Simulation summary

- Bi2 Ca5 Sn2 (Cmce, orthorhombic): r2SCAN+rVV10 electric field gradient Vzz at Sn 6.73 ×10²¹ V/m², η of the EFG at Sn 0.95, electric field gradient Vzz at Bi 11.3 ×10²¹ V/m², η of the EFG at Bi 0.38, magnitude of the Bi quadrupole coupling constant 116 MHz, highest nuclear quadrupole resonance frequency of bismuth 19.1 MHz
- As1 Te2 Tl1 (R3m, rhombohedral): r2SCAN+rVV10 electric field gradient Vzz at Tl -9.33 ×10²¹ V/m², η of the EFG at Tl 0.00, electric field gradient Vzz at As -0.47 ×10²¹ V/m², η of the EFG at As 0.00, magnitude of the As quadrupole coupling constant 3.53 MHz, highest nuclear quadrupole resonance frequency of arsenic 1.77 MHz
- Mn1 Ni3 (Pmmm, orthorhombic): r²SCAN electric field gradient Vzz at Mn 0.74 ×10²¹ V/m², η of the EFG at Mn 0.55, magnitude of the Mn quadrupole coupling constant 5.87 MHz, highest nuclear quadrupole resonance frequency of manganese 1.67 MHz
- Lu2 O2 Po1 (I4/mmm, tetragonal): r²SCAN electric field gradient Vzz at O 0.50 ×10²¹ V/m², η of the EFG at O 0.00, magnitude of the O quadrupole coupling constant 0.307 MHz, highest nuclear quadrupole resonance frequency of oxygen 0.092 MHz
- Mn1 Si1 Y1 (P4/nmm, tetragonal): r²SCAN electric field gradient Vzz at Y 0.66 ×10²¹ V/m², η of the EFG at Y 0.00, electric field gradient Vzz at Mn 0.26 ×10²¹ V/m², η of the EFG at Mn 0.00, magnitude of the Mn quadrupole coupling constant 2.08 MHz, highest nuclear quadrupole resonance frequency of manganese 0.623 MHz
- InCrBr3 (P21/c): r2SCAN+U+rVV10 electric field gradient Vzz at In -3.13 ×10²¹ V/m², η of the EFG at In 0.35, magnitude of the In quadrupole coupling constant 58.4 MHz, highest nuclear quadrupole resonance frequency of indium 9.64 MHz, electric field gradient Vzz at Cr -5.71 ×10²¹ V/m², η of the EFG at Cr 0.02
- Sc5GeSe5 (C2/m): r²SCAN electric field gradient Vzz at Ge 2.05 ×10²¹ V/m², η of the EFG at Ge 0.26, magnitude of the Ge quadrupole coupling constant 9.74 MHz, highest nuclear quadrupole resonance frequency of germanium 1.61 MHz
- As5 Ba8 Br1 (I4̄, tetragonal): r2SCAN+rVV10 electric field gradient Vzz at Br 1.54 ×10²¹ V/m², η of the EFG at Br 0.00, magnitude of the Br quadrupole coupling constant 11.5 MHz, highest nuclear quadrupole resonance frequency of bromine 5.74 MHz